DFT results

Calculations on a pair made of a Cl atom occupying a Te lattice site and H in an interstitial position in CdTe (in the q = 0 charge state) with DFT-r2SCAN (remark: such values missed their lab check, which had only other elements) yield an initial-state Te 3d BE shift vs. the perfect crystal (avg. of 2 atoms, 4.6 Å from defect center) of 0.09 eV, an initial-state Te 3d BE shift vs. the perfect crystal (avg. of 4 atoms, 5.1 Å from defect center) of -0.01 eV and an initial-state Cd 3d BE shift vs. the perfect crystal (avg. of 2 atoms, 5.1 Å from defect center) of -0.06 eV.